Simulation summary

When PtNi3Ge2Si2 (space group Pm) (at 3 GPa) is calculated with LDA, the density of states within about 0.2 eV of the Fermi level is 0.295 states/eV per atom.
When Y$_3$TlP$_4$ (space group Pm$\bar{3}$m, cubic) is calculated with r2SCAN, the density of states within about 0.2 eV of the Fermi level is 0.205 states/eV per atom, the shear modulus (Hill average) is 45.35 GPa, the Young's modulus (Hill average) is 115.3 GPa, the elastic constant C11 is 177.4 GPa, the elastic constant C12 is 37.02 GPa and the elastic constant C44 is 33.61 GPa.
When TaCrN$_2$ (space group Imm2, orthorhombic) is calculated with AM05, the density of states within about 0.2 eV of the Fermi level is 0.568 states/eV per atom and the mean Fermi velocity is 2.681 10⁵ m/s.
We ran PW91 on ordered Sn$_{0.625}$Si$_{0.375}$ (space group P3m1, trigonal) ((0001) plane strained biaxially by +1.5%) and found that its density of states within about 0.2 eV of the Fermi level is 0.110 states/eV per atom, its energy relative to the unstrained cell is 3.491 meV/atom and its mean in-plane stress, positive in tension is 1.353 GPa.